Computed values

We ran DFT (PBEsol) on SnSi7 in No. 121 and found that its calculated band gap is 0.3 eV.